Crystal  Case  Functional  Remark  Quadrupole coupling C_Q of ⁶⁷Zn [MHz]
amorphous InGaZnO4 cooled from the melt at 270 K/ps  Zn atom (bonded to 4 O at 1.88 to 2.13 Å), defect-free, melt-quenched sample 4  LAK on r2SCAN geometries  such values missed their lab check; a learned potential made the glass  -24.6